ordered Mg0.5Hg0.5S (Pmc2_1) / AM05 (remark: doubtful) / mean electronic relative permittivity: 6.086 / long-wavelength refractive index (mean over directions): 2.467
TaScSr2O6 (P4/mmm) / SOGGA / formation energy: -3.2 eV per atom